DFT results

DFT-PBEsol run on Mg4Mo3WN8 [Imm2], -3% biaxial strain in the (001) plane finished: average electron effective mass = 0.56 mₑ
HSE06+D3(BJ) run on triclinic C24H16F4I2N2 [P-1], uniaxially strained by +1.2% along [010] (remark: doubtful) finished: average electron effective mass = 5.48 mₑ
mBJ run on tetragonal Au2InAsSe4 [I-4] finished: average electron effective mass = 0.34 mₑ
non-SCC DFTB+LJ (tight binding) run on r-BN finished: average electron effective mass = 0.79 mₑ
r²SCAN+D3(BJ) run on monoclinic C7H4Br2Se [P2_1/m] (remark: doubtful) finished: average electron effective mass = 1.35 mₑ
DFT (LDA) run on monoclinic PbRuO3 [P2_1/m], at a pressure of 4 GPa (remark: doubtful) finished: average electron effective mass = 0.99 mₑ
DFT (LDA) run on monoclinic YSc2Al3N6 [Cm] finished: average electron effective mass = 0.33 mₑ
GAM run on triclinic C8H7BrO2 [P-1], at a pressure of 2 GPa finished: average electron effective mass = 5.86 mₑ
DFT-PBEsol run on orthorhombic Mg2Pb3S3Se2 [Imm2], at a pressure of 4 GPa finished: average electron effective mass = 0.24 mₑ
GFN1-xTB (tight binding) run on 4H-SiC [P63mc], +3% shear strain between [1-100] and [11-20] finished: average electron effective mass = 0.54 mₑ [experiment: unstrained SiC (4H, P63mc): electron mass 0.36 m_e (300 K)]
WC run on cubic Na2SnCl6 [Fm-3m] finished: average electron effective mass = 0.37 mₑ
LMBJ run on monoclinic Hg2InAlCl4 [Cm] finished: average electron effective mass = 0.72 mₑ
DFT-r2SCAN run on NaSnF2Cl [P21/m] finished: average electron effective mass = 0.79 mₑ
DFT-r2SCAN run on monoclinic SiO2 [Cc] finished: average electron effective mass = 0.55 mₑ [experiment: SiO2 (amorphous): electron mass 0.5 m_e (film, tunnelling effective mass, thermally grown thin oxide, Fowler-Nordheim tunnelling)]
DFT-PBEsol run on rhombohedral InGa3Al3As7 [R3m], -2.25% (0001) biaxial strain finished: average electron effective mass = 0.05 mₑ
r²SCAN+rVV10 run on orthorhombic Mo2VReTe8 [Imm2], +2% (010) biaxial strain, out-of-plane dimension fixed (remark: doubtful: the gap is so narrow that the bands may be inverted) finished: average electron effective mass = 1.55 mₑ
DFT-r2SCAN run on YNiSb [F-43m], +1.6% biaxial strain in the (001) plane, other dimensions held (remark: doubtful) finished: average electron effective mass = 0.79 mₑ
r²SCAN+rVV10+SOC run on triclinic SnPbCd2Br4I4 [P-1] finished: average electron effective mass = 0.62 mₑ
DFT-r2SCAN run on rhombohedral K3RbMgP2 [R3m] finished: average electron effective mass = 0.26 mₑ
DFT-PBEsol run on rhombohedral InGaZnO4 [R3m] finished: average electron effective mass = 0.19 mₑ [experiment: InGaZnO4 (amorphous): electron mass 0.34 m_e]
DFT-PBEsol run on orthorhombic MgZnPI [Pmm2] finished: average electron effective mass = 0.34 mₑ
DFT-r2SCAN run on tetragonal ScB4P5 [I-4] finished: average electron effective mass = 0.60 mₑ
DFT (LDA) run on Ruddlesden-Popper Ba2ZrO4 [I4/mmm], +4.5% shear strain between [001] and [100] (remark: doubtful) finished: average electron effective mass = 0.49 mₑ
DFT-PBEsol run on monoclinic Mg4Zn3CdSe8 [C2], +4.5% [001] uniaxial strain, lateral dimensions fixed finished: average electron effective mass = 0.13 mₑ